{"formula": "HCl adsorbed on aminated monoclinic HfO2(001), with 3.8 bridging NH2 and 3.8 bridging OH per nm²", "case": "coverage 0.95 per nm², intact", "xc": "RPA@PBEsol//r2SCAN+rVV10", "remark": "not checked against measurements; the surface is metastable, as it has a lower form; at best metastable, as a reacted form is lower in r2SCAN+rVV10", "adsorption energy (negative if bound) [eV]": -0.17}
{"formula": "Mo(110) (clean surface)", "case": "reaction GaMe3 → C3H8Ga* + H* (by C-H scission; GaMe3 = trimethylgallium) at a full inhibitor layer of aniline (bound by aniline → C6H6N* + ½ H2; 2.6 per nm²), cell footprint 1.54 nm², gas pressure set to 10 Pa", "xc": "transition-state theory on rev-vdW-DF2//r2SCAN+rVV10", "remark": "not checked against measurements; the inhibitors move aside, over an unknown barrier; with estimated vibrations", "log10 of the rate constant of the reaction from the adsorbed state in s⁻¹ (250 °C)": -7.0}